Calculated properties

a-InGaZnO4, Zn atom (neighbours O at 1.99, 2.01 and 2.01 Å; nearest metal Zn at 2.65 Å; 1.86 Å from the defect) with the most spin in its sphere at an O vacancy (charge +1; the missing O was bonded to 1 Ga and 3 Zn; nearest metals Zn at 1.8 Å, Zn at 1.9 Å, Zn at 2.6 Å, Ga at 3.0 Å and In at 3.4 Å) by HSE06 on r²SCAN geometries (remark: not checked against measurements; a learned potential made the glass; the isotropic part lacks core polarization; this form is never the stable one in HSE06) → a_iso(⁶⁷Zn) 375 MHz, smallest-magnitude principal value of the ⁶⁷Zn hyperfine tensor 364 MHz, ⁶⁷Zn hyperfine principal value (intermediate in magnitude) 365 MHz, largest-magnitude principal value of the ⁶⁷Zn hyperfine tensor 395 MHz
amorphous gallium-zinc oxide (1:1 Ga:Zn), Zn atom (neighbours O at 1.90, 1.92 and 2.00 Å; nearest metal Ga at 2.63 Å; 4.88 Å from the defect) at an O vacancy holding one H (charge 0; as H on metal; the missing O was bonded to 1 Ga and 2 Zn; nearest metals Zn at 1.5 Å, Zn at 2.1 Å, Ga at 2.7 Å, Ga at 3.0 Å and Ga at 3.4 Å) by HSE06 on r²SCAN geometries (remark: not checked against measurements; a learned potential made the glass; the isotropic part lacks core polarization; this form is never the stable one in HSE06) → a_iso(⁶⁷Zn) 175 MHz, smallest-magnitude principal value of the ⁶⁷Zn hyperfine tensor 161 MHz, ⁶⁷Zn hyperfine principal value (intermediate in magnitude) 165 MHz, largest-magnitude principal value of the ⁶⁷Zn hyperfine tensor 199 MHz
amorphous Ga-Zn oxide (Ga:Zn = 1:5), Zn atom (neighbours O at 1.90, 1.98 and 2.00 Å; nearest metal Ga at 2.68 Å; 1.94 Å from the defect) at an O vacancy (charge +1; the missing O was bonded to 1 Ga and 3 Zn; nearest metals Ga at 1.5 Å, Zn at 1.9 Å, Zn at 2.2 Å, Zn at 2.3 Å and Zn at 3.4 Å) by HSE06 on r²SCAN geometries (remark: not checked against measurements; a learned potential made the glass; the isotropic part lacks core polarization; this form is never the stable one in HSE06) → a_iso(⁶⁷Zn) 151 MHz, smallest-magnitude principal value of the ⁶⁷Zn hyperfine tensor 139 MHz, ⁶⁷Zn hyperfine principal value (intermediate in magnitude) 142 MHz, largest-magnitude principal value of the ⁶⁷Zn hyperfine tensor 172 MHz
a-In–Ga–Zn–O with cation ratio In:Ga:Zn = 1:1:4, Zn atom (neighbours O at 1.95, 1.96, 1.97 and 2.01 Å; H at 1.77 Å; nearest metal Zn at 2.92 Å; 1.77 Å from the defect) at interstitial H (charge 0; as H on metal; nearest metals Zn at 1.8 Å, Zn at 2.0 Å, In at 2.4 Å, Zn at 2.6 Å and In at 3.0 Å) by DFT-r2SCAN (remark: a learned potential made the glass; the structure isn't a minimum in HSE06; the isotropic part lacks core polarization; this form is never the stable one in HSE06) → a_iso(⁶⁷Zn) -54.0 MHz, smallest-magnitude principal value of the ⁶⁷Zn hyperfine tensor -36.9 MHz, ⁶⁷Zn hyperfine principal value (intermediate in magnitude) -55.7 MHz, largest-magnitude principal value of the ⁶⁷Zn hyperfine tensor -69.5 MHz
amorphous gallium-zinc oxide (1:2 Ga:Zn), Zn atom (neighbours O at 1.96, 1.98, 1.99 and 2.20 Å; nearest metal Zn at 2.87 Å; 1.9 Å from the defect) at an O vacancy (charge +1; the missing O was bonded to 1 Ga and 2 Zn; nearest metals Ga at 1.7 Å, Zn at 1.9 Å, Zn at 2.3 Å, Ga at 3.0 Å and Ga at 3.5 Å) by DFT-r2SCAN (remark: not checked against measurements; a learned potential made the glass; the isotropic part lacks core polarization; this form is never the stable one in HSE06) → a_iso(⁶⁷Zn) 90.0 MHz, smallest-magnitude principal value of the ⁶⁷Zn hyperfine tensor 82.0 MHz, ⁶⁷Zn hyperfine principal value (intermediate in magnitude) 86.0 MHz, largest-magnitude principal value of the ⁶⁷Zn hyperfine tensor 101 MHz
a-In–Ga–Zn–O with cation ratio In:Ga:Zn = 1:3:6, Zn atom (neighbours O at 1.88, 1.90, 1.96 and 2.11 Å; nearest metal Zn at 2.89 Å; 4.42 Å from the defect) at interstitial H (charge 0; as H on metal; nearest metals Zn at 1.7 Å, Zn at 1.7 Å, Zn at 2.8 Å, Zn at 3.0 Å and Zn at 3.1 Å) by DFT-r2SCAN (remark: a learned potential made the glass; the structure isn't a minimum in HSE06; the isotropic part lacks core polarization; this form is never the stable one in HSE06) → a_iso(⁶⁷Zn) -29.3 MHz, smallest-magnitude principal value of the ⁶⁷Zn hyperfine tensor -19.0 MHz, ⁶⁷Zn hyperfine principal value (intermediate in magnitude) -28.9 MHz, largest-magnitude principal value of the ⁶⁷Zn hyperfine tensor -40.0 MHz
amorphous indium-zinc oxide (1:3 In:Zn), Zn atom (neighbours O at 2.00, 2.00, 2.02 and 2.06 Å; H at 1.84 Å; nearest metal Zn at 2.85 Å; 1.84 Å from the defect) at interstitial H (charge 0; as H on metal; nearest metals Zn at 1.7 Å, Zn at 1.8 Å, Zn at 2.8 Å, Zn at 2.9 Å and In at 2.9 Å) by LAK on r²SCAN geometries (remark: a learned potential made the glass; the structure isn't a minimum in HSE06; the isotropic part lacks core polarization; this form is never the stable one in HSE06) → a_iso(⁶⁷Zn) -22.1 MHz, smallest-magnitude principal value of the ⁶⁷Zn hyperfine tensor -9.6 MHz, ⁶⁷Zn hyperfine principal value (intermediate in magnitude) -25.4 MHz, largest-magnitude principal value of the ⁶⁷Zn hyperfine tensor -31.3 MHz
amorphous indium-zinc oxide (1:2 In:Zn), Zn atom (neighbours O at 1.91, 2.00, 2.10 and 2.11 Å; H at 1.80 Å; nearest metal In at 3.05 Å; 1.8 Å from the defect) at interstitial H (charge 0; as H on metal; nearest metals Zn at 1.7 Å, Zn at 1.8 Å, Zn at 2.5 Å, Zn at 3.1 Å and In at 3.3 Å) by HSE06 on r²SCAN geometries (remark: a learned potential made the glass; the structure isn't a minimum in HSE06; the isotropic part lacks core polarization; this form is never the stable one in HSE06) → a_iso(⁶⁷Zn) -60.8 MHz, smallest-magnitude principal value of the ⁶⁷Zn hyperfine tensor -51.2 MHz, ⁶⁷Zn hyperfine principal value (intermediate in magnitude) -56.1 MHz, largest-magnitude principal value of the ⁶⁷Zn hyperfine tensor -75.0 MHz